According to r2SCAN on r2SCAN+rVV10 geometries, a Cl atom (in ClMoO2; bonded to Mo, and to Ga of the surface) of reacted MoO2Cl2 (split into ClMoO2 (on Ga and O) and Cl (on Ga)) on bare (010) face of beta-Ga2O3 (areal coverage of 0.73 per square nanometer) (remark: the surface is metastable, as it has a lower form; other products may be lower) has a ground-state partial charge on Cl from Bader analysis of -0.56 e, a Cl Bader charge (core-hole state, incl. hole charge) of 0.10 e and a Bader electrons gained by the adsorbate upon core-hole creation (overestimates the charge transfer) of 0.30.
At the r²SCAN level, an additional Cl atom in a-Ti35Al15N50 (in one cell, at the most stable site, with nearby atoms Al 2.47, Ti 2.47, Ti 2.57, Al 2.74, N 2.79, N 2.83 Å away) (remark: a most stable site has a host atom moved to another place, and a lower one may have been missed; a learned potential made the glass) shows a QTAIM charge on Cl of -0.83 e, an est. partial vol. of Cl of 4.9 Å^3 and a greatest distance moved by a host atom (one of the aluminum atoms) of 2.44 Å.